- Rh(hfac)(CO)₂/H₂ thermal ALD process for Rh on Rh(211), doses: 10 Pa for 2 s then 100 Pa for 10 s, with 5 s purges, hfac: hexafluoroacetylacetonate: a mean-field microkinetic model on r²SCAN+rVV10//rev-vdW-DF2 (worse than guessing on published processes) (remark: this model missed its lab check; every site acts as a step edge in the model; the precursor already loosens a ligand as it lands; the model has no sink for the precursor's carbon, so any that stays limits growth; the slab's lower magnetic state isn't used; self-limited growth; the cycles swing, perhaps falsely, and their mean is taken) net Rh growth per cycle (200 °C) 3.4 atoms/nm²